First-principles data

Calculations on Zn2TiO4 (P4322) with DFT-HSE06 yield a magnetic moment of 0.00 μB per atom.
With DFT-r2SCAN, we obtain for cubic IrBi3 (Im-3, #204) a magnetic moment of 0.00 μB per atom.
With DFT-r2SCAN, we obtain for hexagonal Lu2Co12P7 (P-6, #174) a magnetic moment of 0.30 μB per atom. Experiment gives it a saturation moment per atom of 0.19 μB.
Calculations on cubic Nb6RhAu (Pm-3, #200) with DFT-r2SCAN yield a magnetic moment of 0.00 μB per atom.
Calculations on tetragonal GdNiGa3 (I4mm, #107) with DFT-r2SCAN yield a magnetic moment of 0.00 μB per atom.
Calculations on CdAlBiTe (R3m) with DFT-PBEsol yield a magnetic moment of 0.00 μB per atom.
Calculations on Sc2Zn16Ge (R3m) with DFT-r2SCAN yield a magnetic moment of 0.00 μB per atom.
Calculations on orthorhombic Sr3As4 (Fdd2, #43) with DFT-HSE06 yield a magnetic moment of 0.00 μB per atom.